Simulation summary

| formula | symmetry | functional | result |
|---|---|---|---|
| Si: silicon with 2 B added and 1 Si removed, structure 86a563 | - | r²SCAN | energy from the start -0.91 eV |
| Al2CaO6Th | Pmc21 | r²SCAN | hole self-trapping energy 0.66 eV; depth of the self-trapped hole's level 1.85 eV |